First-principles data

Q: What does DFT-r2SCAN give for Nb on Ga's site in α-Ga2O3 [R-3c]?
A: The niobium Bader net charge at a total defect charge of +2 is 2.89 e.

Task: estimate the PBE0-D3(BJ)//ωB97X-D3(BJ) result for e + MoOFCl → F + MoOCl+ + 2e (dissociative ionization, gas phase) (remark: not checked against measurements).
Answer: thermochemical onset at 0 K 13.84 eV

Q: What does PBEsol on HSE06 geometries give for a Ru atom occupying a Hf lattice site in monoclinic HfO$_{2}$ [P2$_{1}$/c, #14] (charge 0, spin 1, about C1 symmetry, nucleus: O with 1 Ru at 1.92 Å and 2 Hf at 2.07 to 2.16 Å, 1.92 Å from the atom with the most spin)?
A: The ¹⁷O Fermi contact term is -2.31 MHz, the b(¹⁷O) in A∥ = a + 2b is -6.47 MHz, the C$_{Q}$(¹⁷O) is -3.97 MHz and the spin density integrated over the atom's Voronoi cell is 0.125 electrons.

Task: estimate the B3LYP-D4/C-PCM result for the intermediate in the aqueous oxidation of the Si-Si bond of Si(SiH3)2F-SiH3 (a cluster model of silicon) by peracetic acid (3 further explicit waters, etchant at 1 mol/L, multistep oxidation; at this point: adduct).
Answer: distance between the central Si and the leaving Si 2.364 Å, new Si–O bond length 1.958 Å and angle θ between the newly formed bond and the bond to the leaving group (LG) 82 °

Q: What does r2SCAN+rVV10 give for monolayer MoS2, after replacing 8.6 S per nm² by O (1.40 nm² cell)?
A: The mean net atomic charge (Bader) before modification, surface Mo that gains 2 added O neighbours is 1.33 e, the ⟨q$_{Bader}$⟩ after modification, surface Mo coordinated by 2 added O is 1.56 e, the ⟨d(Mo–S)⟩ of the intact back bonds before modification for surface Mo bonded to 2 of the added O atoms is 2.403 Å and the average length of the unbroken Mo–S back bonds after surface modification, for surface Mo atoms with 2 added O attached is 2.423 Å.

Q: What does transition-state theory on HSE06-D3(BJ)//r2SCAN+rVV10 give for the reaction O-H* + MoCl5 → O-MoCl4* + HCl at a full inhibitor layer of (dimethylamino)trimethylsilane (bound by SiMe3(NMe2) + H* → SiC3H9* + C2H7N; 0.7 per nm²) on methylated amorphous SiO$_{2}$ as a model for SiOCH, with 2.8 Si–CH$_{3}$ nm⁻² and 1.4 OH nm⁻² (lateral cell area 1.45 nm², under 10 Pa of gas) (remark: not checked against measurements; one patch of a glass that a learned potential made; the slab may have a lower form; with estimated vibrations)?
A: The log10(r$_{net}$ / s⁻¹) per site at 250 °C, competing reactions neglected is -16.2, the log10(r$_{net}$ / s⁻¹) per site at 400 °C, competing reactions neglected is -12.8 and the log10(r$_{net}$ / s⁻¹) per site at 550 °C, competing reactions neglected is -10.6.

Task: estimate the DFT (LDA) result for polar orthorhombic (Pca21) Hf$_{0.5}$Zr$_{0.5}$O$_{2}$ with Y on 3.12% of the cation sites and Ta on 3.12% of the cation sites (0 GPa, Hf$_{15}$Zr$_{15}$YTaO$_{64}$ quasirandom supercell, single configuration, single domain, 1-axis on the long axis, 3-axis on the polarization vector as defined from cubic fluorite) (remark: not checked against measurements).
Answer: stiffness coefficient C11 410 GPa, stiffness coefficient C22 403 GPa, stiffness coefficient C33 382 GPa, stiffness coefficient C23 136 GPa, stiffness coefficient C13 130 GPa and stiffness coefficient C12 168 GPa

Task: estimate the r2SCAN with half a core hole result for an O atom (neighbours Zn at 1.84 Å (which has 3 O), In at 2.09 Å (6 O), In at 2.11 Å (6 O); 3.0 Å from the defect) at an O vacancy (charge 0; the missing O was bonded to 1 In, 1 Ga and 2 Zn; nearest metals Ga at 1.7 Å, In at 1.8 Å, Zn at 2.5 Å, Zn at 2.6 Å and Ga at 3.4 Å) in amorphous InGaZnO$_{4}$ generated with a cooling rate of 270 K/ps (spectral broadening 1 eV, measured ZnO peak used as the energy calibration standard) (remark: not checked against measurements; a learned potential made the glass).
Answer: O K-edge σ$_{abs}$ at peak 1 of 3 1.03 Mb, O K-edge XANES peak height (absolute cross section, 2nd of 3 peaks) 0.80 Mb and maximum cross-section of the 3rd of 3 peaks in the O K-edge absorption spectrum 0.80 Mb

Task: estimate the r2SCAN + transition-state theory result for oxygen vacancy in amorphous Ga–Zn–O (Ga:Zn = 1:5) (model 5 (150 atoms/cell)) (remark: a learned potential made the glass; not checked against measurements).
Answer: diffusion activation energy of the defect (charge state +2, 100–400 °C) 1.42 eV and Arrhenius pre-exponential of the diffusivity as log10(D$_{0}$ in cm²/s), q = +2, T = 100–400 °C -1.4

Task: estimate the r2SCAN+rVV10 result for epitaxial W strained to the in-plane lattice of Fe(100) (remark: this method missed its lab check on wetting).
Answer: energy cost per film atom of growing monolayer 1 from strain-free bulk metal (negative when wetting is favoured) 1.07 eV, film growth energy per atom for monolayer 2, referenced to the relaxed bulk metal 0.55 eV, film growth energy per atom for monolayer 3, referenced to the relaxed bulk metal 0.52 eV, excess surface energy of the monolayer-covered substrate over the bare substrate, bulk-metal reference 2.11 J m-2, binding energy per atom of the first monolayer relative to free atoms (positive = bound) 7.28 eV and energy per atom to bury the first monolayer beneath the top substrate layer -0.26 eV

Q: What does DFT-HSE06 give for a Si antisite on the Hf site in HfSiO$_{4}$ [I4$_{1}$/amd, #141] (net charge +2, spin quantum number 1, approx. C1 local symmetry) (remark: a lower, rearranged state exists)?
A: The spin population summed over all Hf atoms is -0.02 electrons, the spin population summed over all O atoms is 2.05 electrons and the spin population summed over all Si atoms is -0.03 electrons.

Task: estimate the DFT-r2SCAN result for an O atom (bonded to 2 Ga and 1 Zn at 1.81 to 1.91 Å) in amorphous Ga-Zn oxide (Ga:Zn = 1:1) (defect-free, quenched sample 1) (remark: such values missed their lab check; a learned potential made the glass).
Answer: ¹⁷O QCC (C_Q) 5.68 MHz and electric field gradient asymmetry parameter 0.45

Q: What does LAK on r2SCAN geometries give for a Zn atom (neighbours O at 1.95, 1.97, 1.97 and 1.98 Å; nearest metal Zn at 2.85 Å; 3.56 Å from the defect) at interstitial H (charge 0; as H on metal; nearest metals Zn at 1.7 Å, Zn at 1.9 Å, Ga at 2.9 Å, Zn at 3.6 Å and Ga at 3.7 Å) in amorphous Ga-Zn oxide (Ga:Zn = 1:2) (remark: a learned potential made the glass; the structure isn't a minimum in HSE06; this form is never the stable one in HSE06)?
A: The atomic s spin population ρ$_{s}$ in the PAW sphere is -0.001 electrons, the p-orbital spin population in the atom's PAW sphere is -0.001 electrons and the d-orbital spin population in the atom's PAW sphere is 0.003 electrons.

Q: What does harmonic transition-state theory on r2SCAN+rVV10//rev-vdW-DF2 give for the reaction Ru(chd)(CO)* → Ru(chd)* + CO* on Ru(0001) (chd: 1,3-cyclohexadiene) (remark: the same calculation in rev-vdW-DF2 missed its lab check on barriers)?
A: The log10 of the rate constant of the forward reaction in s⁻¹ at 200 °C is 6.5, the log10 of the rate constant of the forward reaction in s⁻¹ at 300 °C is 7.8, the log10 of the rate constant of the forward reaction in s⁻¹ at 400 °C is 8.8 and the log10 of the reverse rate coefficient in s⁻¹ per surface site at 300 °C, for unit coverages of the reacting species is 8.4.

Q: What does DFT-r2SCAN give for an O atom (bonded to 2 In and 1 Ga; to 2 In and 2 Ga without the defect; 3.36 Å from the defect) at interstitial H (charge -1; as a hydroxyl; nearest metals Ga at 2.4 Å, Ga at 2.5 Å, Ga at 2.5 Å, Ga at 2.8 Å and In at 2.9 Å) in a-InGaO (In:Ga = 1:1) (remark: not checked against measurements; a learned potential made the glass; it may ionize in a larger cell; metals trap two of the electrons, and in HSE06 such forms are almost never as stable as charge +1; includes a lasting rearrangement of the glass; without the cell's charged background, about 0.2 eV higher per unit of positive charge; with the core hole its sign may differ)?
A: The O 1s binding energy shift in the initial-state approximation, relative to the O mean in the pristine film is -0.66 eV and the initial-state O 1s core-level binding energy shift relative to the same atom in the defect-free structure is -0.80 eV.

Task: estimate the DD-PBE0 + transition-state theory with r2SCAN prefactors result for H_i defect in amorphous In-Ga-Zn oxide, cation ratio In:Ga:Zn = 10:1:1 (sample-averaged value) (remark: a learned potential made the glass; the activation energy is too high, to judge by measurements).
Answer: log₁₀ D$_{eff}$ (cm² s⁻¹) at 100 °C, accounting for trapping in charge state -1, with the Fermi level at the conduction-band minimum -20.3, log₁₀ D$_{eff}$ (cm² s⁻¹) at 200 °C, accounting for trapping in charge state -1, with the Fermi level at the conduction-band minimum -16.2, log₁₀ D$_{eff}$ (cm² s⁻¹) at 300 °C, accounting for trapping in charge state -1, with the Fermi level at the conduction-band minimum -13.6 and log₁₀ D$_{eff}$ (cm² s⁻¹) at 400 °C, accounting for trapping in charge state -1, with the Fermi level at the conduction-band minimum -11.7